Calculated properties

KYF4 (space group R-3m); HSE06@PBE; theoretical minimum vertical band gap 9.248 eV